Q: What does r2SCAN+U give for SrMg14FeO16 (space group Pmmm)?
A: The maximum phonon frequency is 798 cm^-1, the frequency of the uppermost LO branch as q → 0 is 745 cm^-1, the average phonon frequency is 361 cm^-1, the Debye temperature from the mean lattice vibrational frequency is 692 K, the width of the largest phonon bandgap is 9 cm^-1 and the ZPE is 67.1 meV per atom.

Q: What does HSE06+SOC give for holes in the valence band of AgH3C5O3S (space group P-1)?
A: The Seebeck coefficient at 300 K and a carrier concentration of 1e+18 cm⁻³ is 717 μV K⁻¹, the Seebeck coefficient at 300 K and a carrier concentration of 1e+19 cm⁻³ is 519 μV K⁻¹, the Seebeck coefficient at 300 K and a carrier concentration of 1e+20 cm⁻³ is 321 μV K⁻¹ and the Seebeck coefficient at 300 K and a carrier concentration of 1e+21 cm⁻³ is 125 μV K⁻¹.

Q: What does HSE give for B1 HoAs?
A: The ratio of electrical conductivity to relaxation time at 300 K without doping is 79 ×10¹⁸ per Ω m s, the ratio of electrical conductivity to relaxation time at 600 K without doping is 80 ×10¹⁸ per Ω m s and the ratio of electrical conductivity to relaxation time at 900 K without doping is 82 ×10¹⁸ per Ω m s.

Task: estimate the r²SCAN result for fergusonite YNbO4.
Answer: rms vibrational amplitude of O in the a direction at 298 K 0.084 angstrom, root mean square displacement (RMSD) of O along the crystallographic b axis at 298 K 0.081 angstrom and root-mean-square displacement of oxygen along the c axis at 298 K 0.084 angstrom

Task: estimate the r²SCAN result for the O 1s photoelectron line of Y3RuO7 (space group C2221) (reference: IrO2, in space group 136).
Answer: core-level-to-VBM binding energy difference 528.01 eV, binding energy shift ΔEB -1.99 eV, initial-state component of the XPS chemical shift -3.04 eV and core-hole screening contribution to the binding energy shift 1.05 eV

Q: What does HSE06+SOC give for holes in the valence band of LiBeN (space group P21/c)?
A: The Seebeck coefficient at 600 K and a carrier concentration of 1e+18 cm⁻³ is 734 μV K⁻¹, the Seebeck coefficient at 600 K and a carrier concentration of 1e+19 cm⁻³ is 536 μV K⁻¹, the Seebeck coefficient at 600 K and a carrier concentration of 1e+20 cm⁻³ is 338 μV K⁻¹ and the Seebeck coefficient at 600 K and a carrier concentration of 1e+21 cm⁻³ is 151 μV K⁻¹.

Q: What does r²SCAN give for DyWB4 (space group Pbam)?
A: The one-dimensional r.m.s. amplitude of vibration of dysprosium atoms at 298 K is 0.051 angstrom, the one-dimensional r.m.s. amplitude of vibration of tungsten atoms at 298 K is 0.041 angstrom and the one-dimensional r.m.s. amplitude of vibration of boron atoms at 298 K is 0.060 angstrom.

Task: estimate the r²SCAN result for Ag2Mg2TeO6 (space group C2/m) (calculated at 600 K).
Answer: phonon frequency at 50% of cumulative κ_lat (grain size 100 nm) 98 cm^-1 and phonon frequency at 90% of cumulative κ_lat (grain size 100 nm) 264 cm^-1

Q: What does HSE06+SOC give for electrons in CaMoO4 (space group C2/m)?
A: The Seebeck coefficient at 900 K and a carrier concentration of 1e+18 cm⁻³ is -740 μV K⁻¹, the Seebeck coefficient at 900 K and a carrier concentration of 1e+19 cm⁻³ is -542 μV K⁻¹, the Seebeck coefficient at 900 K and a carrier concentration of 1e+20 cm⁻³ is -344 μV K⁻¹ and the Seebeck coefficient at 900 K and a carrier concentration of 1e+21 cm⁻³ is -156 μV K⁻¹.

Task: estimate the r²SCAN result for MgCr2SnSe6 (space group R3) (calculated at 300 K).
Answer: phonon frequency at 50% of cumulative κ_lat (grain size 100 nm) 54 cm^-1 and phonon frequency at 90% of cumulative κ_lat (grain size 100 nm) 128 cm^-1

Task: estimate the r²SCAN result for BaPdO3 (space group P63mc) (remark: without LO-TO splitting).
Answer: highest optical phonon frequency at Γ 605 cm^-1

Q: What does r²SCAN give for LaGeSbO6 (space group P312)?
A: The αe is 2.24, the Eb (electron polaron) is 139 meV, the e⁻ polaron eff. mass is 0.77 m₀ and the mean longitudinal optical phonon energy is 60 meV.

Q: What does r2SCAN+SOC give for Ca2ZnSbN (space group P4/mmm) (remark: The undoped crystal's own electrons and holes change the coefficient by 10 μV/K or more up to 10²¹ per cm³ at 300 K, up to 10²¹ at 600 K and up to 10²¹ at 900 K, and the second set's often at heavier doping and lower temperature too. Those values hang on the overlap, and on giving electrons and holes the same relaxation time. r2SCAN can close a real gap. HSE06 gives these bands no gap)?
A: The 300 K intrinsic carrier concentration is 3.5e+20 per cm³, the 600 K intrinsic carrier concentration is 3.8e+20 per cm³ and the 900 K intrinsic carrier concentration is 4.1e+20 per cm³.

Q: What does PBEsol+SOC give for YTe3 (space group Cmcm)?
A: The superconducting transition temperature for μ* = 0.10 is 0.21 K and the superconducting transition temperature for μ* = 0.16 is 0.00 K.

Task: estimate the r²SCAN result for Dy3GaS6 (space group Cmc21) (calculated at 300 K).
Answer: phonon thermal conductivity (κph) 3.3 W/(m·K), lattice thermal conductivity κl in the absence of isotopic disorder 3.3 W/(m·K), phonon thermal conductivity for a grain size of 100 nm 1.9 W/(m·K), lattice heat diffusivity 2.0 mm²/s, volumetric specific heat at constant volume 1.67 MJ/(m³ K) and specific-heat-weighted anharmonic phonon linewidth in percent of frequency 1.6

Task: estimate the HSE06+SOC result for Zn2Sn2AsP3 (space group C2).
Answer: ratio of electrical conductivity to relaxation time at 900 K without doping 0.00092 ×10¹⁸ per Ω m s